Simulation summary

Task: estimate the HSE06 hybrid DFT result for orthorhombic Na3YF8 (Immm, orthorhombic).
Answer: largest unsigned sphere-projected magnetic moment among fluorine sites 0.27 μB

Task: estimate the r2SCAN meta-GGA result for Li6Ce2UN6 (P-31m).
Answer: atomic volume 12.0 Å^3/atom

Q: What does r2SCAN+rVV10 give for orthorhombic Hg2InCl (Cmcm, orthorhombic) (remark: elastically unstable)?
A: The 44 component of the elastic stiffness tensor in Voigt notation is 0.9 GPa, the 55 component of the elastic stiffness tensor in Voigt notation is 17.3 GPa and the 66 component of the elastic stiffness tensor in Voigt notation is -2.9 GPa.

Q: What does r2SCAN meta-GGA give for tetragonal SrMg2Hf2O7 (I4/mmm, tetragonal)?
A: The me* in the ab plane is 0.40 m0 and the effective mass of electrons along the crystallographic c axis is 5.5 m0.

Task: estimate the r2SCAN meta-GGA result for monoclinic Ca3Mg7Rh4 (C2/m, monoclinic).
Answer: bulk modulus K 60 GPa

Q: What does r2SCAN meta-GGA give for tetragonal PtCu4 (I4/m, tetragonal)?
A: The mean atoms-in-molecules (AIM) basin volume for Pt is 17.8 Å3 and the mean atoms-in-molecules (AIM) basin volume for Cu is 11.0 Å3.

Task: estimate the r2SCAN+rVV10 result for rhombohedral Cs2Rb2CdSb2 (R-3m, rhombohedral).
Answer: ΔHf -0.54 eV/atom

Q: What does r2SCAN meta-GGA give for TiNi5P (P4/mmm)?
A: The modulus of rigidity is 79.2 GPa, the elastic modulus is 211 GPa, the Poisson's coefficient ν is 0.33, the D_calc is 7.65 g/cc, the bulk modulus −V(∂P/∂V) is 207 GPa and the universal elastic anisotropy index is 0.19.